First-principles data

r2SCAN+U predicts that Gd2W2O7 (I41/a) has an avg. spin mag. moment per Gd (own + induced) of 7 μB and an avg. spin mag. moment per W (own + induced) of 2 μB.
r2SCAN predicts that BaAgCrSe3 (P21/m) has an avg. spin mag. moment per Cr (own + induced) of 3 μB.
r2SCAN+U gives NaYCoWO6 (P21, #4) an avg. spin mag. moment per Co (own + induced) of 3 μB.
r2SCAN gives xieite (FeCr2O4) an avg. spin mag. moment per Fe (own + induced) of 3.99 μB and an avg. spin mag. moment per Cr (own + induced) of 2.92 μB.
r2SCAN+U predicts that scheelite HoCrO4 has an avg. spin mag. moment per Cr (own + induced) of 1 μB.
r2SCAN+rVV10 gives MnP2S6 (C2) an avg. spin mag. moment per Mn (own + induced) of 3 μB.
r2SCAN predicts that SrCuZrS3 (Cmcm) has an avg. spin mag. moment per Zr (own + induced) of 0.46 μB.
r2SCAN gives BaNd2CoO5 (Immm) an avg. spin mag. moment per Co (own + induced) of 2.91 μB.
r2SCAN predicts that BaSc2P2 (P-3m1, #164) (remark: With all its spins parallel, the crystal lies 11 meV per spin above this order in r2SCAN+rVV10, which is far more than in the model. So its spins don't follow the model, and none of these values can be relied on) has an avg. spin mag. moment per Sc (own + induced) of 0.40 μB.
r2SCAN+U+rVV10 predicts that CuC2O4·3H2O (Pcca, #54) has an avg. spin mag. moment per Cu (own + induced) of 1 μB.
r2SCAN+U gives Zn2Mn(PO4)2 (P-1, #2) an avg. spin mag. moment per Mn (own + induced) of 5 μB.
r2SCAN gives NiRh5Pt4 (P4/mmm, #123) an avg. spin mag. moment per Ni (own + induced) of 0.79 μB.
r2SCAN+U+rVV10 predicts that RbMnTiCl6 (C2/c, #15) has an avg. spin mag. moment per Mn (own + induced) of 5 μB and an avg. spin mag. moment per Ti (own + induced) of 1 μB.
r2SCAN+U+rVV10 gives C4H8CuN2O6 (P21/c, #14) an avg. spin mag. moment per Cu (own + induced) of 1 μB.
r2SCAN gives K2NaAgF6 (Fm-3m) an avg. spin mag. moment per Ag (own + induced) of 2 μB.
r2SCAN+U gives Ba3MnNb2O9 (P-3m1) an avg. spin mag. moment per Mn (own + induced) of 5 μB.